First-principles data

MgSe (space group R3m) (+1.6% uniaxial strain along [1-100], other dimensions held) was studied in PET-MAD-S 1.6+D3(BJ) (machine-learned potential), where its strain-induced change in total energy equals 1.480 meV per atom and its uniaxial tensile stress (negative in compression) equals 1.152 GPa.